1. BaPt₆Sb₄ (I4̄2m): r2SCAN n(Ba 5p) per atom summed over filled states 6.0, band center ε_5p − E_F of occupied Ba states -13.57 eV, n(Pt 5d) per atom summed over filled states 9.1, band center ε_5d − E_F of occupied Pt states -3.41 eV, n(Sb 5s) per atom summed over filled states 1.7, band center ε_5s − E_F of occupied Sb states -10.04 eV
2. CaEuP₂O₇ (P1̄): r2SCAN n(O 2p) per atom summed over filled states 4.9, centre of gravity of the occupied O 2p states with respect to the top of the valence band -7.29 eV
3. LaGa2AlS6 (C2/c): r2SCAN n(La 5d) per atom summed over filled states 1.6, n(La 4f) per atom summed over filled states 0.2, centre of gravity of the occupied La 4f states with respect to the top of the valence band -1.55 eV, n(Ga 4s) per atom summed over filled states 0.9, centre of gravity of the occupied Ga 4s states with respect to the top of the valence band -7.53 eV, n(Ga 4p) per atom summed over filled states 1.6
4. SrOs₂O₈ (C2/m): r²SCAN+rVV10 n(Os 5d) per atom summed over filled states 4.8, band center ε_5d − E_F of occupied Os states -7.75 eV, n(O 2p) per atom summed over filled states 4.7, band center ε_2p − E_F of occupied O states -5.26 eV
5. Hf₃Zr₃AlSb₂ (P6̄2m): r2SCAN n(Hf 5d) per atom summed over filled states 3.1, band center ε_5d − E_F of occupied Hf states -1.78 eV, n(Zr 4d) per atom summed over filled states 3.2, band center ε_4d − E_F of occupied Zr states -1.71 eV, n(Al 3p) per atom summed over filled states 2.4, band center ε_3p − E_F of occupied Al states -2.10 eV
6. TaNbFe₂Sb₂ (Pm): r2SCAN n(Ta 5d) per atom summed over filled states 4.0, centre of gravity of the occupied Ta 5d states with respect to the top of the valence band -2.25 eV, n(Nb 4d) per atom summed over filled states 4.3, centre of gravity of the occupied Nb 4d states with respect to the top of the valence band -2.19 eV, n(Fe 3d) per atom summed over filled states 7.1, centre of gravity of the occupied Fe 3d states with respect to the top of the valence band -1.35 eV
7. La2Ag2GeSi (P3m1): r2SCAN n(La 5d) per atom summed over filled states 2.0, band center ε_5d − E_F of occupied La states -2.64 eV, n(La 4f) per atom summed over filled states 0.2, band center ε_4f − E_F of occupied La states -1.87 eV, n(Ag 4d) per atom summed over filled states 9.7, band center ε_4d − E_F of occupied Ag states -5.55 eV
8. CsPbNpO₆ (Imma): r2SCAN n(Np 6d) per atom summed over filled states 1.7, centre of gravity of the occupied Np 6d states with respect to the top of the valence band -3.27 eV, n(Np 5f) per atom summed over filled states 3.5, centre of gravity of the occupied Np 5f states with respect to the top of the valence band -2.07 eV, n(O 2p) per atom summed over filled states 4.6, centre of gravity of the occupied O 2p states with respect to the top of the valence band -2.01 eV
9. Ti4V3Co5 (Amm2): r2SCAN n(Ti 3d) per atom summed over filled states 2.9, band center ε_3d − E_F of occupied Ti states -1.82 eV, n(V 3d) per atom summed over filled states 4.0, band center ε_3d − E_F of occupied V states -2.04 eV, n(Co 3d) per atom summed over filled states 7.9, band center ε_3d − E_F of occupied Co states -2.26 eV
10. ZrRh₂Pt (P4/mmm): r2SCAN n(Zr 4d) per atom summed over filled states 2.9, band center ε_4d − E_F of occupied Zr states -3.10 eV, n(Rh 4d) per atom summed over filled states 8.3, band center ε_4d − E_F of occupied Rh states -2.60 eV, n(Pt 5d) per atom summed over filled states 8.8, band center ε_5d − E_F of occupied Pt states -3.80 eV
11. TlCu2BrCl2 (P21/m): r²SCAN+rVV10 n(Tl 6s) per atom summed over filled states 2.0, centre of gravity of the occupied Tl 6s states with respect to the top of the valence band -4.35 eV, n(Tl 6p) per atom summed over filled states 0.8, n(Cu 3d) per atom summed over filled states 9.8, centre of gravity of the occupied Cu 3d states with respect to the top of the valence band -1.10 eV, n(Br 4p) per atom summed over filled states 5.4
12. Na₃Al₂As₃ (Cmcm): r2SCAN n(Al 3p) per atom summed over filled states 1.9, n(As 4s) per atom summed over filled states 1.6, centre of gravity of the occupied As 4s states with respect to the top of the valence band -9.91 eV, n(As 4p) per atom summed over filled states 4.2, centre of gravity of the occupied As 4p states with respect to the top of the valence band -1.93 eV
13. CaRh₆Ge₃Si (P6̄m2): r2SCAN n(Si 3p) per atom summed over filled states 2.6, band center ε_3p − E_F of occupied Si states -4.57 eV
14. C₁₆H₂₀Cl₂CuN₈O₆ (P1̄): r²SCAN+rVV10 n(N 2p) per atom summed over filled states 3.1, centre of gravity of the occupied N 2p states with respect to the top of the valence band -5.13 eV, n(H 1s) per atom summed over filled states 0.6, centre of gravity of the occupied H 1s states with respect to the top of the valence band -5.61 eV, n(Cl 3p) per atom summed over filled states 5.6, centre of gravity of the occupied Cl 3p states with respect to the top of the valence band -1.78 eV
15. Al₂VO(BO₃)₂ (R32): r²SCAN+U n(O 2p) per atom summed over filled states 5.1, centre of gravity of the occupied O 2p states with respect to the top of the valence band -5.63 eV
16. BaCuScTeSe₂ (Cmcm): r²SCAN+rVV10 n(Ba 5p) per atom summed over filled states 6.0, centre of gravity of the occupied Ba 5p states with respect to the top of the valence band -13.71 eV, n(Cu 3d) per atom summed over filled states 9.8, centre of gravity of the occupied Cu 3d states with respect to the top of the valence band -2.51 eV, n(Sc 3d) per atom summed over filled states 1.7, n(Te 5s) per atom summed over filled states 1.8
17. Sc₄PtC₂ (Cmcm): r2SCAN n(Sc 3d) per atom summed over filled states 1.7, band center ε_3d − E_F of occupied Sc states -2.29 eV, n(Pt 5d) per atom summed over filled states 9.1, band center ε_5d − E_F of occupied Pt states -3.74 eV, n(C 2p) per atom summed over filled states 3.5, band center ε_2p − E_F of occupied C states -2.00 eV
18. C₁₀H₁₃BrO₄S (P1̄): r²SCAN+rVV10 n(S 3p) per atom summed over filled states 1.7, centre of gravity of the occupied S 3p states with respect to the top of the valence band -6.36 eV, n(Br 4p) per atom summed over filled states 5.1, centre of gravity of the occupied Br 4p states with respect to the top of the valence band -1.41 eV
19. Ca₂AgZn₄Ge₃ (P4̄m2): r2SCAN n(Ge 4p) per atom summed over filled states 4.1, band center ε_4p − E_F of occupied Ge states -2.97 eV
20. K-form P₄N₄Cl₈: r²SCAN+rVV10 n(P 3p) per atom summed over filled states 1.5, centre of gravity of the occupied P 3p states with respect to the top of the valence band -5.95 eV, n(N 2p) per atom summed over filled states 4.4, centre of gravity of the occupied N 2p states with respect to the top of the valence band -2.97 eV, n(Cl 3p) per atom summed over filled states 5.2, centre of gravity of the occupied Cl 3p states with respect to the top of the valence band -2.68 eV
21. CsGa(SeO₄)₂ (C2/m): r2SCAN n(Cs 5p) per atom summed over filled states 6.0, centre of gravity of the occupied Cs 5p states with respect to the top of the valence band -5.20 eV, n(Ga 4s) per atom summed over filled states 0.5, centre of gravity of the occupied Ga 4s states with respect to the top of the valence band -7.23 eV, n(Ga 4p) per atom summed over filled states 0.8, centre of gravity of the occupied Ga 4p states with respect to the top of the valence band -5.28 eV
22. BaTiGeO₅ (C2/c): r2SCAN n(Ge 4p) per atom summed over filled states 1.0, centre of gravity of the occupied Ge 4p states with respect to the top of the valence band -3.80 eV, n(O 2p) per atom summed over filled states 5.1, centre of gravity of the occupied O 2p states with respect to the top of the valence band -1.95 eV
23. Sr2Ni4BiSb3 (P-4m2): r2SCAN n(Sb 5s) per atom summed over filled states 1.7, band center ε_5s − E_F of occupied Sb states -9.86 eV, n(Sb 5p) per atom summed over filled states 4.0, band center ε_5p − E_F of occupied Sb states -3.40 eV
24. Rb₂TlRuCl₆ (I4/m): r²SCAN+rVV10 n(Rb 4p) per atom summed over filled states 6.0, centre of gravity of the occupied Rb 4p states with respect to the top of the valence band -10.43 eV, n(Tl 6s) per atom summed over filled states 1.9, centre of gravity of the occupied Tl 6s states with respect to the top of the valence band -4.14 eV, n(Tl 6p) per atom summed over filled states 0.9, n(Ru 4d) per atom summed over filled states 6.6
25. LaRh₆Sn₄ (P6̄m2): r2SCAN n(Sn 5s) per atom summed over filled states 1.3, band center ε_5s − E_F of occupied Sn states -8.03 eV, n(Sn 5p) per atom summed over filled states 2.5, band center ε_5p − E_F of occupied Sn states -3.52 eV
26. Rb₂KRhF₆ (Fm3̄m): r2SCAN n(F 2p) per atom summed over filled states 5.7, centre of gravity of the occupied F 2p states with respect to the top of the valence band -4.06 eV
27. BaCO3 (C2/c): r2SCAN n(Ba 5p) per atom summed over filled states 6.0, centre of gravity of the occupied Ba 5p states with respect to the top of the valence band -10.71 eV, n(C 2p) per atom summed over filled states 1.4, centre of gravity of the occupied C 2p states with respect to the top of the valence band -5.72 eV, n(O 2p) per atom summed over filled states 4.9, centre of gravity of the occupied O 2p states with respect to the top of the valence band -2.94 eV
28. Cu₈In₃Sn (R3m): r2SCAN n(Cu 3d) per atom summed over filled states 9.8, band center ε_3d − E_F of occupied Cu states -3.20 eV, n(In 5s) per atom summed over filled states 1.2, band center ε_5s − E_F of occupied In states -6.04 eV, n(In 5p) per atom summed over filled states 2.4, band center ε_5p − E_F of occupied In states -4.26 eV
29. Np₂CmO₆ (C2): r²SCAN+U n(Np 6d) per atom summed over filled states 1.4, centre of gravity of the occupied Np 6d states with respect to the top of the valence band -4.52 eV, n(Np 5f) per atom summed over filled states 3.6, centre of gravity of the occupied Np 5f states with respect to the top of the valence band -1.62 eV, Cm 6d electron count per atom (filled states) 1.1, centroid of the occupied Cm 6d PDOS (VBM set to zero) -3.92 eV
30. La₈RuRh₅ (I4̄): r2SCAN n(La 5d) per atom summed over filled states 2.1, band center ε_5d − E_F of occupied La states -2.05 eV, n(La 4f) per atom summed over filled states 0.2, band center ε_4f − E_F of occupied La states -1.81 eV, n(Ru 4d) per atom summed over filled states 7.5, band center ε_4d − E_F of occupied Ru states -1.62 eV
31. Ca₃SbP (C2/m): r²SCAN+rVV10 n(Sb 5s) per atom summed over filled states 1.8, centre of gravity of the occupied Sb 5s states with respect to the top of the valence band -8.36 eV, n(Sb 5p) per atom summed over filled states 5.0, centre of gravity of the occupied Sb 5p states with respect to the top of the valence band -1.47 eV, n(P 3p) per atom summed over filled states 5.0, centre of gravity of the occupied P 3p states with respect to the top of the valence band -1.58 eV
32. Mg2Cr3TiS8 (R-3m): r2SCAN n(Cr 3d) per atom summed over filled states 4.6, centre of gravity of the occupied Cr 3d states with respect to the top of the valence band -3.13 eV, n(Ti 3d) per atom summed over filled states 2.6, centre of gravity of the occupied Ti 3d states with respect to the top of the valence band -2.85 eV, n(S 3p) per atom summed over filled states 4.9, centre of gravity of the occupied S 3p states with respect to the top of the valence band -3.88 eV